{"formula": "Sc2MnRu5Si2", "sg": "P4/mbm", "xc": "r2SCAN", "mean atomic volume [Å3/atom]": 14.8}
{"formula": "IrGaAl4", "sg": "I41/amd", "xc": "r2SCAN", "unscreened plasma energy of the conduction electrons [eV]": 5.53, "minimum unscreened plasma energy over polarizations [eV]": 5.42, "lowest plasmon energy ħω_pl [eV]": 16.67, "−Re(ε)/Im(ε) at a wavelength of 633 nm": 0.14, "solar absorptivity of the opaque material [%]": 36, "visible transmittance T_vis at a film thickness of 10 nm [%]": 39}
{"formula": "Na6IF12", "sg": "R-3, #148", "xc": "r2SCAN", "total spin magnetic moment with spin-orbit coupling [μB per formula unit]": 1.00}
{"formula": "Sc-Mg-Ag compound ScMg2Ag8", "sg": "C2/m, #12", "xc": "r2SCAN", "ρλ along the worst axis [×10⁻¹⁶ Ω m²]": 18.3}